Task: estimate the r2SCAN result for ZrRhBi (space group F-43m) (-2% biaxial strain in the (001) plane).
Answer: atomic volume 21.4 Å3/atom